Calculated properties

An added N atom (bonded to 3 W at 2.10 to 2.19 Å and 2 Hf at 2.13 to 2.39 Å; 1.5 Å outside the electrode's outer plane) at N on O's site (1.5 Å outside the electrode's outer plane) in a stack of m-HfO2(010) sandwiched by W(110) electrodes was studied in LAK ΔSCF on r2SCAN geometries (remark: atoms' shifts narrowly missed their lab check; one small model of the interface; atoms move off their sites; the oxide's binding energies are probably too high), where its N 1s XPS peak position in binding energy (EF = 0, calibrated to one measured peak) equals 396.99 eV.
An N atom (in C3H9NOZr; bonded to 2 C and Zr) of the adsorbed product of the step (O)2Zr(NEtMe)2* + H2O → (O)2Zr(NEtMe)(OH)* + HNEtMe (earlier: Zr(NEtMe)4 binds at O-H and loses NEtMe as HNEtMe, then the grafted group loses NEtMe as HNEtMe to another O-H) on hydroxylated monoclinic ZrO2 (-111) facet with 4.5 μ-OH groups per nm² (coverage 0.75 per nm²) was studied in PBEsol ΔSCF on r2SCAN+rVV10 geometries (remark: its lab check passed, but had no case like this; the product may have lower forms), where its N 1s BE (vs. E_vac of the adsorbate-free surface, one-point calibration to experiment) equals 402.41 eV.
An N atom (in a molecule with no bond to the surface; bonded to H, N and C) of intact adsorbed benzotriazole on Si(100)-(2×1) slab with one OH at the same end of every dimer in a row and one H at the opposite end (coverage 0.85 per nm²) was studied in PBEsol ΔSCF on r2SCAN+rVV10 geometries (remark: its lab check passed, but had no case like this; the surface is metastable, as it has a lower form; less sure, as electrons probably drifted into a level that the hole pulls down), where its N 1s BE (vs. E_vac of the adsorbate-free surface, one-point calibration to experiment) equals 406.42 eV.
An N atom (bonded to 5 Ti at 2.04 to 2.11 Å; 2.2 Å from the defect's centre; 4.2 Å into the electrode from the electrode's other outer plane) at a Ti vacancy (4.2 Å into the electrode from the electrode's outer plane) in a stack of monoclinic HfO2(010) sandwiched between TiN(001) electrodes with an excess of 3.7 O atoms/nm² was studied in LAK ΔSCF on r2SCAN geometries (remark: atoms' shifts narrowly missed their lab check; one small model of the interface), where its N 1s XPS peak position in binding energy (EF = 0, calibrated to one measured peak) equals 396.51 eV and its shift in the nitrogen 1s binding energy from its average in the interior of the electrode in the structure without the defect equals -0.59 eV.
Within r2SCAN ΔSCF on r2SCAN+rVV10 geometries, an N atom (bonded to 2 C and Hf) of intact adsorbed HfCp(NMe2)3 on clean Ge(100)-p(2×2) surface with asymmetric dimers (coverage 0.78 per nm²) (remark: its lab check passed, but had no case like this; partly dissociated, with a bond stretched by over 18%) is found to have a N 1s BE (vs. E_vac of the adsorbate-free surface, one-point calibration to experiment) of 402.99 eV.
Within PBEsol ΔSCF on r2SCAN+rVV10 geometries, an N atom (in C4H13HfN2O; bonded to 2 C and Hf) of the adsorbed product of the step O-Hf(NMe2)3* + H2O → O-Hf(NMe2)2(OH)* + HNMe2 (earlier: Hf(NMe2)4 binds at O-H and loses NMe2 as HNMe2) on amorphous HfO2 with 6.7 OH groups/nm² (coverage 0.84 per nm²) (remark: its lab check passed, but had no case like this; one small patch, and a learned potential made the glass; the product may have lower forms) is found to have a N 1s BE (vs. E_vac of the adsorbate-free surface, one-point calibration to experiment) of 402.56 eV.
Within PBEsol ΔSCF on r2SCAN+rVV10 geometries, an N atom (in Cl3H5HfN3Ti; bonded to 2 H, Ti and Hf) of the adsorbed product of the step Hf-N-H* + TiCl4 → Hf-N-TiCl3* + HCl (earlier: HfCl4 binds at N-H and loses Cl as HCl, then NH3 replaces the grafted group's Cl with NH2, releasing HCl (three times)) on β-Si3N4(0001) (6.0 NH2/nm², 6.0 NH/nm²) (coverage 0.67 per nm²) (remark: its lab check passed, but had no case like this; the product may have lower forms) is found to have a N 1s BE (vs. E_vac of the adsorbate-free surface, one-point calibration to experiment) of 401.57 eV and a N 1s chemical shift referenced to the substrate's own N 1s line of 1.01 eV.
An N atom (bonded to 2 N, and to Ta of the surface) of intact adsorbed benzotriazole on uncovered, distorted (100) face of TaN in its cubic phase (coverage 0.65 per nm²) was studied in r2SCAN ΔSCF on r2SCAN+rVV10 geometries (remark: its lab check passed, but had no case like this; the thin slab distorts; the surface is metastable, as it has a lower form; the slab is probably too thin, so it may be 0.4 eV off), where its N 1s core-level binding energy (CLBE, Fermi-level reference, aligned to one measured peak) equals 399.18 eV, its N 1s chemical shift referenced to the substrate's own N 1s line equals 0.75 eV, its initial-state part of BE(N 1s) − BE(substrate N 1s) equals 0.16 eV and its final-state (screening) contribution to the N 1s binding energy shift from the substrate line equals 0.59 eV.
Within r2SCAN ΔSCF on r2SCAN+rVV10 geometries, an N atom (in C6H18N3Ti; bonded to 2 H and Ti) of the adsorbed product of the step N-Ti(NEtMe)3* + NH3 → N-Ti(NH2)(NEtMe)2* + HNEtMe (earlier: Ti(NEtMe)4 binds at N-H and loses NEtMe as HNEtMe) on (111) face of TiN with NH filling all positions of the missing next nitrogen layer (coverage 1.08 per nm²) (remark: its lab check passed, but had no case like this; an idealized termination; the product may have lower forms; the hole is probably overscreened in this small cell) is found to have a N 1s core-level binding energy (CLBE, Fermi-level reference, aligned to one measured peak) of 397.65 eV, a N 1s chemical shift referenced to the substrate's own N 1s line of 0.43 eV and a final-state (screening) contribution to the N 1s binding energy shift from the substrate line of 1.52 eV.
Within PBEsol ΔSCF on r2SCAN+rVV10 geometries, an N atom (bonded to O, and to 4 Cu of the surface) of intact adsorbed NO on clean Cu(100) (coverage 0.99 per nm²) is found to have a N 1s core-level binding energy (CLBE, Fermi-level reference, aligned to one measured peak) of 399.50 eV.
Within r2SCAN ΔSCF on r2SCAN+rVV10 geometries, an N atom (bonded to 3 Si, and to Zn of the surface) of intact adsorbed trisilylamine on hydroxylated wurtzite ZnO(0001), with 5.6 bridging OH per nm² (coverage 0.92 per nm²) (remark: its lab check passed, but had no case like this; the slab has an unscreened polarization field; the slab's own field lowers the top's lines by roughly 0.2 eV against the substrate's; at best metastable, as a reacted form is lower; a bond of the surface opens) is found to have a N 1s BE (vs. E_vac of the adsorbate-free surface, one-point calibration to experiment) of 401.09 eV.
Within r2SCAN ΔSCF on HSE06 geometries, an added N atom (bonded to 3 Ge at 1.92 Å; 1.2 Å into the Ge from the interface) at a Ge dangling bond (backed by three Ge) with N in place of the Ge (charge 0; 1.2 Å into the Ge from the interface) in a stack of Ge(001) with an overlayer of Al2O3 (remark: atoms' shifts narrowly missed their lab check; one small model of the interface) is found to have a Ge-VBM-referenced N 1s binding energy Eb with single-line calibration to experiment of 397.11 eV.
An N atom (bonded to 2 C and Si, and to Al of the surface; N-C 1.50 Å, N-Si 1.82 Å, N-surface Al 2.10 Å) of intact adsorbed SiMe2(NMe2)2 on amorphous Al2O3 with 7.2 F per nm² (coverage 0.90 per nm²) was studied in r2SCAN ΔSCF on r2SCAN+rVV10 geometries (remark: its lab check passed, but had no case like this; one small patch, and a learned potential made the glass; the surface is metastable, as it has a lower form), where its N 1s BE (vs. E_vac of the adsorbate-free surface, one-point calibration to experiment) equals 406.60 eV.
Within r2SCAN ΔSCF, an N atom (bonded to 6 Ti at 2.06 to 2.13 Å; 3.0 Å from the defect's centre; 1.2 Å into the electrode from the electrode's outer plane that the polarization points towards) at O on N's site (1.2 Å into the electrode from the electrode's outer plane that the polarization points towards) in a stack of TiN(111)/o-Hf0.5Zr0.5O2/TiN(111) capacitor (remark: atoms' shifts narrowly missed their lab check; one small model of the interface; the stack's own moments are left out) is found to have a N 1s XPS peak position in binding energy (EF = 0, calibrated to one measured peak) of 397.62 eV and a shift in the nitrogen 1s binding energy from its average in the interior of the electrode in the structure without the defect of 0.55 eV.
An N atom (in C7H20NSi, which has no bond to the surface; bonded to H, 2 C and Si; donating an H bond to O) of reacted SiMe3(NEt2) (turned into C7H20NSi (with H from the slab, with no bond to the surface)) on hydroxylated anatase TiO2(001), with 4.7 terminal OH per nm² (coverage 0.78 per nm²) was studied in PBEsol ΔSCF on r2SCAN+rVV10 geometries (remark: its lab check passed, but had no case like this; the real surface's full reconstruction is left out; other products may be lower), where its N 1s BE (vs. E_vac of the adsorbate-free surface, one-point calibration to experiment) equals 406.42 eV.
Within r2SCAN ΔSCF on r2SCAN+rVV10 geometries, a surface N atom (bonded to 3 Al, and to Sn of the adsorbate; 0.1 Å above the adsorbate-free surface's top heavy atom) beside reacted Sn(NMe2)4 (split into C4H12N2Sn (on Al and N), C2H6N (on Al and N) and C2H6N (on Al)) on bare AlN(10-10) (coverage 0.59 per nm²) (remark: its lab check passed, but had no case like this; other products may be lower) is found to have a N 1s BE (vs. E_vac of the adsorbate-free surface, one-point calibration to experiment) of 400.76 eV, a N 1s chemical shift referenced to the substrate's own N 1s line of -0.35 eV, an initial-state part of BE(N 1s) − BE(substrate N 1s) of -0.14 eV and a final-state (screening) contribution to the N 1s binding energy shift from the substrate line of -0.21 eV.
Within r2SCAN ΔSCF on HSE06 geometries, an added N atom (bonded to 1 O at 1.49 Å, 1 Zr at 2.02 Å and 1 Hf at 2.14 Å; 0.6 Å into the orthorhombic Hf0.5Zr0.5O2 from the interface) at an O vacancy with added N (charge +1; 0.6 Å into the orthorhombic Hf0.5Zr0.5O2 from the interface) in a stack of orthorhombic Hf0.5Zr0.5O2(100) on amorphous SiO2 (remark: atoms' shifts narrowly missed their lab check; one small model of the interface; the alloy is an ordered stand-in; includes a wider rearrangement of the stack) is found to have a core-level N 1s binding energy (from the valence band maximum of orthorhombic Hf0.5Zr0.5O2, calibrated to one measured line) of 395.50 eV.
Within PBEsol ΔSCF on r2SCAN+rVV10 geometries, an N atom (bonded to 3 H, and to W of the surface) of intact adsorbed NH3 on bare W(110) (coverage 0.88 per nm²) (remark: its lab check passed, but had no case like this) is found to have a N 1s core-level binding energy (CLBE, Fermi-level reference, aligned to one measured peak) of 400.15 eV.
Within PBEsol ΔSCF on r2SCAN+rVV10 geometries, an N atom (bonded to 2 C and Hf, and to Si of the surface; one of 2 alike) of intact adsorbed Hf(NMe2)4 on pristine Si0.5Ge0.5(100) with buckled dimers in a p(2×2) arrangement (coverage 0.82 per nm²) (remark: its lab check passed, but had no case like this; one random arrangement of the alloy; a bond of the surface opens) is found to have a N 1s BE (vs. E_vac of the adsorbate-free surface, one-point calibration to experiment) of 404.28 eV.
An N atom (in C2H6N; bonded to 2 C, and to Ir of the surface) of the adsorbed product of the step Ti(NMe2)3* → Ti(NMe2)2* + NMe2* (earlier: Ti(NMe2)4 dissociates at its bond to NMe2) on clean Ir(111) (coverage 0.98 per nm²) was studied in PBEsol ΔSCF on r2SCAN+rVV10 geometries (remark: its lab check passed, but had no case like this; the product may have lower forms), where its N 1s core-level binding energy (CLBE, Fermi-level reference, aligned to one measured peak) equals 397.64 eV.
Within HSE06 ΔSCF on r2SCAN+rVV10 geometries, an N atom (in C6H14N; bonded to 2 C, and to Ga of the surface) of the adsorbed product of the step SiH3(NiPr2) → SiH3* + NiPr2* on clean GaAs(110) surface (coverage 0.74 per nm²) (remark: its lab check passed, but had no case like this; the product may have lower forms) is found to have a N 1s BE (vs. E_vac of the adsorbate-free surface, one-point calibration to experiment) of 401.75 eV.
An N atom (bonded to 2 H and C, and to Ru of the surface) of intact adsorbed (3-aminopropyl)triethoxysilane on clean Ru(0001) (coverage 0.63 per nm²) was studied in PBEsol ΔSCF on r2SCAN+rVV10 geometries (remark: its lab check passed, but had no case like this), where its N 1s core-level binding energy (CLBE, Fermi-level reference, aligned to one measured peak) equals 399.75 eV.
An N atom (in C8H19N2Ta; bonded to 2 C and Ta) of the adsorbed product of the step O-H* + O-Ta(NtBu)(NEt2)2* → (O)2Ta(NtBu)(NEt2)* + HNEt2 (earlier: Ta(NtBu)(NEt2)3 binds at O-H and loses NEt2 as HNEt2) on amorphous InGaZnO4 with 6.9 OH groups/nm² (coverage 0.86 per nm²) was studied in HSE06 ΔSCF on r2SCAN+rVV10 geometries (remark: its lab check passed, but had no case like this; one small patch, and a learned potential made the glass; the surface is metastable, as it has a lower form; the product may have lower forms), where its N 1s BE (vs. E_vac of the adsorbate-free surface, one-point calibration to experiment) equals 402.15 eV.
An added N atom (bonded to 4 Si at 1.76 to 1.96 Å; 2.3 Å into the 4H-SiC from the interface) at N on C's site with added H (charge +2; 0.5 Å into the 4H-SiC from the interface) in a stack of SiO2 film on (11-20)-oriented 4H-SiC was studied in HSE06 ΔSCF (remark: atoms' shifts narrowly missed their lab check; one small model of the interface), where its N 1s BE (vs. 4H-SiC VBM, calibrated to one measured line) equals 398.65 eV.
Within PBEsol ΔSCF on r2SCAN+rVV10 geometries, an N atom (bonded to 2 C and Si, and to Si of the surface) of intact adsorbed SiMe2(NMe2)2 on F-terminated α-cristobalite SiO2(101) (4.9 F/nm²) (coverage 0.61 per nm²) (remark: its lab check passed, but had no case like this) is found to have a N 1s BE (vs. E_vac of the adsorbate-free surface, one-point calibration to experiment) of 405.74 eV.
Within RPBE ΔSCF on r2SCAN+rVV10 geometries, an N atom (in H3N2; bonded to 2 H and N, and to Ti of the surface) of the adsorbed product of the step N2H4 → NHNH2* + H* (N2H4 dissociates at a bond to H) on clean Ti(0001) (coverage 0.84 per nm²) (remark: its lab check passed, but had no case like this; the product may have lower forms) is found to have a N 1s core-level binding energy (CLBE, Fermi-level reference, aligned to one measured peak) of 400.45 eV.
An N atom (in C6H18N3Zr; bonded to 2 C and Zr; one of 2 alike) of the adsorbed product of the step O-H* + Zr(NMe2)4 → O-Zr(NMe2)3* + HNMe2 on OH-covered β-Ga2O3(010) (terminal hydroxyl density 5.8 nm⁻², bridging hydroxyl density 5.8 nm⁻²) (coverage 0.73 per nm²) was studied in r2SCAN ΔSCF on r2SCAN+rVV10 geometries (remark: its lab check passed, but had no case like this; the product may have lower forms), where its N 1s BE (vs. E_vac of the adsorbate-free surface, one-point calibration to experiment) equals 402.09 eV.
Within PBEsol ΔSCF on r2SCAN+rVV10 geometries, an N atom (in C6H18N3Ti; bonded to 2 C and Ti, and to Ti of the surface; one of 2 alike) of reacted TiCp(NMe2)3 (split into C6H18N3Ti (on Si and Ti) and C5H5 (on Ti)) on bare C54-TiSi2(001) (coverage 0.64 per nm²) (remark: its lab check passed, but had no case like this; the thin slab distorts; the surface is metastable, as it has a lower form; other products may be lower) is found to have a N 1s core-level binding energy (CLBE, Fermi-level reference, aligned to one measured peak) of 398.50 eV.
Within HSE06 ΔSCF on r2SCAN+rVV10 geometries, an N atom (bonded to H and 2 C, and to Ga of the surface; donating an H bond to N) of intact adsorbed HNMe2 on clean GaN(10-10) surface (coverage 1.01 per nm²) (remark: its lab check passed, but had no case like this) is found to have a N 1s BE (vs. E_vac of the adsorbate-free surface, one-point calibration to experiment) of 405.35 eV and a N 1s chemical shift referenced to the substrate's own N 1s line of 3.57 eV.
Within HSE06 ΔSCF on r2SCAN+rVV10 geometries, an N atom (in H3N2; bonded to 2 H and N; accepting an H bond from O, donating an H bond to O) of the adsorbed product of the step OH* + N2H4 → NHNH2* + H2O on hydroxylated rutile SnO2(110) with surface densities of 4.7 terminal and 4.7 bridging OH per nm² (coverage 0.78 per nm²) (remark: its lab check passed, but had no case like this; the product may have lower forms) is found to have a N 1s BE (vs. E_vac of the adsorbate-free surface, one-point calibration to experiment) of 405.78 eV.
Within RPBE ΔSCF on r2SCAN+rVV10 geometries, an N atom (bonded to 2 H and C, and to Co of the surface) of intact adsorbed BuNH2 on clean Co(0001) (coverage 1.19 per nm²) (remark: its lab check passed, but had no case like this) is found to have a N 1s core-level binding energy (CLBE, Fermi-level reference, aligned to one measured peak) of 399.70 eV.